DFT results

Formula  Space group  System  Method  Workfunction [eV]  expt.
PbAlRh₂(001) surface  #123  -  r2SCAN meta-GGA  3.77  -
Zr₇Mg₂C₃N₆(21̄1̄2) surface  #162  -  GGA-PBEsol  3.16  -
Cu₂Pt₃Li₂(110) surface  #72  -  r2SCAN meta-GGA  4.02  -
C40 VSi2  P6222  (11-20) surface  r2SCAN meta-GGA  4.30  VSi2 (P6222): work function 3.2 eV (298 K)
LiBC(110) surface  #109  -  r2SCAN meta-GGA  2.59  -
Zn₃Pt(001) surface  #59  -  r2SCAN meta-GGA  4.34  -
ordered Hf₀.₅Zr₀.₅Ru(100) surface  #225  -  r2SCAN meta-GGA  3.34  -
Hf₂HgYN₂(101̄2) surface  #194  -  r2SCAN meta-GGA  3.38  -